Computed values

With HSE06, we obtain for the (010) Ca2O2Cl3 surface (C2/m) (6.0 Å thick film) a calculated band gap of 0.0 eV.
With MACE-MPA-0 (machine-learned potential), we obtain for NbCo (P2/m) an average volume per atom of 14 Å3/atom.
Calculations on a neutral vacant C site (Va_C) (next to 1 Hf and 5 Ti) in ordered Hf0.2Ti0.8C (I4/m) (40-atom supercell, elemental reference states) with PET-MAD-S 1.6 (machine-learned potential) yield an energy of formation of 0.7 eV.
With HISS, we obtain for Ti4CrN5 (I4/mmm) (remark: not the ground state) a DOS within ~0.2 eV of E_F of 0.271 states/eV per atom, a spin polarization near E_F of -15.24 % and a largest local spin magnetic moment μ_spin of 2.568 μ_B.
Calculations on a Cd-for-Al substitution (Cd_Al) in gadolinium aluminate perovskite (sublattice concentration 1/8) with r2SCAN yield a total spin moment m_s of the cell of 57 μ_B and a largest local spin magnetic moment μ_spin of 6.928 μ_B.
With HSE06, we obtain for a neutral vacant Ba site (Va_Ba) in Ba2SrAu6 (P-31m) (27-atom supercell, elemental reference states) (remark: doubtful: it includes the strain energy of another functional's geometry) an energy of formation of 3.3 eV.
With HSE06, we obtain for an O-for-S substitution (O_S) in ordered Cs1.5Rb0.5S (P-4m2) (sublattice concentration 1/16) (remark: doubtful) a ΔE_sub of 1.1 eV.
With r2SCAN+D3(BJ)+SOC, we obtain for BaZn2AlSn (I4mm) a DOS within ~0.2 eV of E_F of 0.322 states/eV per atom.
With HSEsol, we obtain for Mo2CoNi2Si4 (P-3m1) a calculated band gap of 0.0 eV.
Calculations on the (100) AlBN2 surface (P-4m2) (12.6 Å thick film) with LAK yield an E_vac − E_CBM of 3.0 eV.
Calculations on the (110) IrAu8 surface (I4/mmm) (18.2 Å thick film) with BEEF-vdW yield a DOS within ~0.2 eV of E_F of 0.545 states/eV per atom.
With LDA, we obtain for NbCoTe2 (Cmce) (remark: doubtful: it includes the strain energy of another functional's geometry) a formation energy of -0.4 eV per atom.
With PBEsol, we obtain for Zr3IrRh2Zn3 (P-62m) a bulk modulus B of 160 GPa.
Calculations on FeIr6Ga5 (C2/m) with PBEsol yield a DOS within ~0.4 eV of E_F of 0.624 states/eV per atom, a spin polarization near E_F of -43.67 % and a largest local spin magnetic moment μ_spin of 3.122 μ_B.
Calculations on the (100) YRh2As2 surface (P4/nmm) (6.2 Å thick film) with r2SCAN+SOC (remark: doubtful: it includes the strain energy of another functional's geometry) yield a surface energy per unit area of 1.1 J/m2.
With PBEsol, we obtain for MnCoB2 (Pmc21) an average volume per atom of 8 Å3/atom.
Calculations on the (010) surface of PdCu4 (C2/m) (7.3 Å film) with PBEsol yield a DOS within ~0.2 eV of E_F of 0.341 states/eV per atom.
Calculations on Nb3MoCo3 (P6mm) with RPA@r2SCAN yield a formation energy of -0.1 eV per atom.
Calculations on an Au-for-Cu substitution (Au_Cu) in WPt6Cu (P4/mmm) (sublattice concentration 1/4) with PBEsol yield a ΔE_sub of 0.6 eV.
Calculations on neutral Ge on the Zn site (Ge_Zn) (5-fold site) in Sr2Zn3Ga4Ge (P-4m2) (periodic cell with 30 atoms) with r2SCAN yield a DOS within ~0.4 eV of E_F of 0.288 states/eV per atom.
With r2SCAN, we obtain for the (110) surface of SrLaAgIn (F-43m) (5.5 Å film) a DOS within ~0.2 eV of E_F of 0.902 states/eV per atom.
With PBEsol, we obtain for a neutral vacant Y site (Va_Y) (next to 12 Fe, 3 Nb and 1 Y) in Y3NbFe8 (Cm) (periodic cell with 36 atoms) a DOS within ~0.4 eV of E_F of 0.985 states/eV per atom, a spin polarization near E_F of -11.76 %, a total spin moment m_s of the cell of 33.97 μ_B and a largest local spin magnetic moment μ_spin of 1.925 μ_B.
With LDA, we obtain for the (110) MgAg2Cu surface (Fm-3m) (11.1 Å thick film) (remark: doubtful: it includes the strain energy of another functional's geometry) a surface energy per unit area of 1.2 J/m2.
With PBEsol, we obtain for the (010) La2YRhPd2Sn3 surface (Amm2) (6.5 Å thick film) a DOS within ~0.2 eV of E_F of 0.943 states/eV per atom.
Calculations on Zr3O (R-3c) with HSE06 yield a DOS within ~0.4 eV of E_F of 0.331 states/eV per atom.
Calculations on PdNi3GeSi3 (Pm) with r2SCAN yield a unit cell dimension a of 5.309 Å, a length of lattice vector b of 3.377 Å and a cell parameter along the c axis of 5.801 Å.
With r2SCAN, we obtain for TiTaRu2Al4 (P4mm) a unit cell dimension a of 4.104 Å, a cell parameter along the c axis of 7.412 Å, a ρ_calc of 7.167 g cm⁻³, an average nearest-neighbor distance of 2.673 Å and an average distance from Ru to its 12 nearest neighbors of 2.714 Å.
Calculations on the (010) K2HOCl surface (P21/m) (8.3 Å thick film) with HISS (remark: doubtful: it includes the strain energy of another functional's geometry) yield a surface energy per unit area of 0.3 J/m2.
With PBEsol, we obtain for a neutral vacant Al site (Va_Al) (next to 10 Al and 4 Cr) in CrAl2 (Cmcm) (Cr-rich limit, 48-atom supercell) an energy of formation of 1.2 eV.
Calculations on a Zr-for-Ti substitution (Zr_Ti) in Ti2Rh6B (Fm-3m) (sublattice concentration 1/8) with r2SCAN+SOC yield a DOS within ~0.4 eV of E_F of 0.537 states/eV per atom.
Calculations on the (10-10) K2NaBi surface (P63/mmc) (4.9 Å thick film) with HISS yield an IP of 2.0 eV.
Calculations on the (100) ScFeC2 surface (P4/nmm) (6.6 Å thick film) with r2SCAN yield a work function φ of 3.6 eV.